crystal & space group & theory & remark & ΔE_mix vs. I4/m In4GaN5 and I4/m In4GaAs5 [meV atom⁻¹] \\
\hline
In4GaAs3N2 & C2/m & LDA & doubtful: it includes the strain energy of another functional's geometry & 199.6 \\